WSeTe, sheet by PBE => work function 4.55 eV
ZnAl2Te4, freestanding sheet by HSEsol (remark: doubtful: this k-mesh is coarse for a metal) => work function 3.51 eV
VSn3S8, freestanding sheet by PBE (remark: doubtful: a missing or small moment may come from starting with too little spin, or none) => work function 6.05 eV
CrNbS4, sheet, on the lattice of CrNbSe4 by LDA => work function 5.82 eV
NbOSe, freestanding sheet by LDA (remark: doubtful) => work function 5.71 eV
NbMoS4, freestanding sheet by PBE => work function 6.00 eV
NbSnS4, freestanding sheet by PBEsol => work function 5.67 eV
Ta2Nb2SSe7, freestanding sheet by LDA (remark: doubtful) => work function 5.09 eV
NbSnTe4, freestanding sheet by PBE => work function 5.01 eV
MnCrS2Br2, freestanding sheet, in the CoCrS2Br2 lattice by r2SCAN (remark: doubtful) => work function 5.28 eV
Mo3Nb2VS12, freestanding sheet, biaxial strain ε_∥ = -3% by PBE => work function 5.94 eV
CdCu3O4, sheet by PBEsol (remark: doubtful) => work function 5.10 eV
C, sheet by WC => work function 4.32 eV
CrSbS3, sheet, +2.4% biaxial strain in its plane by LDA (remark: doubtful) => work function 5.17 eV
HfSnSe4, freestanding sheet by LDA => work function 6.14 eV
Ti2S3Se, freestanding sheet, in the Mo2S3Se lattice by LDA (remark: doubtful) => work function 5.94 eV